First-principles data

intermetallic LaCu2In2 (I4/mmm, No. 139) | r2SCAN meta-GGA | La 5d orbital occupancy per atom 2.1 | centroid of the occupied La 5d PDOS (EF = 0) -1.97 eV | La 4f orbital occupancy per atom 0.1 | centroid of the occupied La 4f PDOS (EF = 0) -1.49 eV | Cu 3d orbital occupancy per atom 9.7 | centroid of the occupied Cu 3d PDOS (EF = 0) -2.98 eV